MGGAC predicts that the (010) surface plane of Au-Ga-Sn compound Au2GaSn2 in Cmc2_1 (13.0 Å film) has a near-Fermi-level density of states (DOS, window half-width ≈ 0.2 eV) of 0.300 states/eV per atom.

r2SCAN+D3(BJ) gives a lithium substitutional on selenium (LiSe) (site 2 of 3) in zirconium triselenide in P2_1/m (1 in 24) a calculated occupied-unoccupied gap of 0.000 eV.

PET-OMat-S (machine-learned potential) predicts that the (110) surface of ZrVAg in P4/nmm (8.6 Å film) has a surface formation energy of 1.41 J/m2.

TPSS predicts that Mo2Cr2CN3 in P3m1 has a near-Fermi-level density of states (DOS, window half-width ≈ 0.4 eV) of 0.465 states/eV per atom.

PBEsol predicts that a neutral oxygen monovacancy (VO) (site 2 of 3) in MgZn6O7 (magnesium zinc oxide) in R3 (28-atom cell) has a calculated max. energy gap near EF of 1.948 eV and a calculated occupied-unoccupied gap of 1.948 eV.

mBEEF predicts that Y3Sc3In2N8 in P2/m has an E_form of -1.41 eV atom⁻¹.

PBEsol+DMFT predicts that CuTi4InSe8 in I-4m2 has a maximum long-time d-shell magnetic moment in the paramagnetic phase of 0.495 μB and a largest instantaneous d-shell moment m_inst of 1.585 μB.

optB86b-vdW gives a neutral antimony monovacancy (VSb) (site 1 of 3) in B6P2AsSb3 in P3m1 (48-atom cell) a total spin magnetic moment of the cell of 0.971 μB and a maximum site-projected spin moment of 0.247 μB.